DFT results

formula, case, functional, remark, result
OH-covered (0001) face of α-Al2O3 bearing 15.3 bridging OH groups per square nanometre, "ordered monolayer of the aminosilane C6H17NSi (O-H* + R-SiMe2(NMe2) → O-SiMe2R* + HNMe2, R = ethyl)", optB88-vdW on rev-vdW-DF2 geometries, this kind of calculation missed its lab check, SAM packing density with the lowest energy per adsorbate (2.04 vs 2.56 vs 3.41) 2.56 molecules/nm²
adsorbate-free monoclinic HfO2(-111) surface, "ordered monolayer of the thiol C6H6S (R-SH → RS* + H*, R = phenyl, H* on a surface anion)", optB88-vdW on rev-vdW-DF2 geometries, "this kind of calculation missed its lab check; at one density or more, protons moved, so the layer isn't quite the equation's product", "surface coverage giving the lowest energy per molecule, out of 2.29 and 4.58 2.29 molecules/nm²"